DFT results

At the harmonic transition-state theory on RPBE//rev-vdW-DF2 level, the reaction Mo((CH3)3CN)2Cl2* + H* → Mo((CH3)3CN)2Cl* + HCl* on Mo(110) (remark: probably too high; only an estimate, as no saddle converged) shows a log10 of the forward rate constant in s⁻¹ at 200 °C, per site at unit coverages of -11.9, a log10 of the forward rate constant in s⁻¹ at 300 °C, per site at unit coverages of -7.4, a log10 of the forward rate constant in s⁻¹ at 400 °C, per site at unit coverages of -4.2 and a log10 of the reverse rate constant in s⁻¹ at 300 °C, per site at unit coverages of 9.6. At the harmonic transition-state theory on optB88-vdW//rev-vdW-DF2 level, the reaction SiH3F* → SiH2F* + H* on Si-terminated CoSi2(111) (remark: the same calculation in rev-vdW-DF2 missed its lab check on barriers) shows a log₁₀ of the forward rate constant k_f (s⁻¹) at 200 °C of 6.1, a log₁₀ of the forward rate constant k_f (s⁻¹) at 300 °C of 7.0, a log₁₀ of the forward rate constant k_f (s⁻¹) at 400 °C of 7.7, a log10 of the reverse rate constant in s⁻¹ at 300 °C, per site at unit coverages of 0.9 and a log10 of the reaction probability per incident gas molecule at 300 °C of -5.3. At the harmonic transition-state theory on optB88-vdW//rev-vdW-DF2 level, scission of Si2H6* into SiH3SiH2* and H* on the (100) face of the δ phase of Ni2Si terminated by Ni (axes b < a < c) (remark: the same calculation in rev-vdW-DF2 missed its lab check on barriers; it probably has a faster way to split) shows a log₁₀ of the forward rate constant k_f (s⁻¹) at 200 °C of 12.9, a log₁₀ of the forward rate constant k_f (s⁻¹) at 300 °C of 12.9, a log₁₀ of the forward rate constant k_f (s⁻¹) at 400 °C of 13.0 and a log10 of the reaction probability per incident gas molecule at 300 °C of 0.0. At the harmonic transition-state theory on optB88-vdW//rev-vdW-DF2 level, the N-transfer step from adsorbed CH3N to the Ru(0001) surface, CH3N* → CH3* + N* (remark: the same calculation in rev-vdW-DF2 missed its lab check on barriers) shows a log₁₀ of the forward rate constant k_f (s⁻¹) at 200 °C of -1.8, a log₁₀ of the forward rate constant k_f (s⁻¹) at 300 °C of 0.9, a log₁₀ of the forward rate constant k_f (s⁻¹) at 400 °C of 2.8 and a log10 of the reverse rate constant in s⁻¹ at 300 °C, per site at unit coverages of -1.2. At the harmonic transition-state theory on RPBE//rev-vdW-DF2 level, the H-transfer step from adsorbed BHF to the Ir(211) surface, BHF* → BF* + H* (remark: the saddle is mainly another motion than the bond's breaking) shows a log₁₀ of the forward rate constant k_f (s⁻¹) at 200 °C of 12.6, a log₁₀ of the forward rate constant k_f (s⁻¹) at 300 °C of 12.6, a log₁₀ of the forward rate constant k_f (s⁻¹) at 400 °C of 12.6 and a log10 of the reverse rate constant in s⁻¹ at 300 °C, per site at unit coverages of 0.6. According to harmonic transition-state theory on rev-vdW-DF2, the Sc(C2H5)Cl2 + H → ScCl2 + C2H6 reaction with all species adsorbed on Al/Sc-terminated Al3Sc(111) (remark: this method missed its lab check on barriers) has a log10 of the forward rate constant in s⁻¹ at 200 °C, per site at unit coverages of 0.2, a log10 of the forward rate constant in s⁻¹ at 300 °C, per site at unit coverages of 2.6, a log10 of the forward rate constant in s⁻¹ at 400 °C, per site at unit coverages of 4.3 and a log10 of the reverse rate constant in s⁻¹ at 300 °C, per site at unit coverages of 2.5. At the harmonic transition-state theory on rev-vdW-DF2 level, the splitting of surface-bound AlH into adsorbed aluminum and hydrogen atoms on Cu(111) (remark: this method missed its lab check on barriers) shows a log₁₀ of the forward rate constant k_f (s⁻¹) at 200 °C of 7.4, a log₁₀ of the forward rate constant k_f (s⁻¹) at 300 °C of 8.4, a log₁₀ of the forward rate constant k_f (s⁻¹) at 400 °C of 9.1 and a log10 of the reverse rate constant in s⁻¹ at 300 °C, per site at unit coverages of 10.7. At the harmonic transition-state theory on RPBE//rev-vdW-DF2 level, the reaction SiH2F2(a) → SiHF2(a) + H(a) on IrSi(011), Si termination, b < a < c axis convention (remark: the path may rise further; only an estimate, as no saddle converged; further bonds break past the saddle; the reactant is unbound in this method, so this means little) shows a log₁₀ of the forward rate constant k_f (s⁻¹) at 200 °C of 8.8, a log₁₀ of the forward rate constant k_f (s⁻¹) at 300 °C of 9.3 and a log₁₀ of the forward rate constant k_f (s⁻¹) at 400 °C of 9.7.